Computed values

| compound | symmetry | method | remark | mixing enthalpy with respect to I41md YRhP and I41md CeRhP [meV atom⁻¹] |
|---|---|---|---|---|
| CeYRh₂P₂ | Pc, monoclinic | HISS | doubtful: it includes the strain energy of another functional's geometry | -0.022 |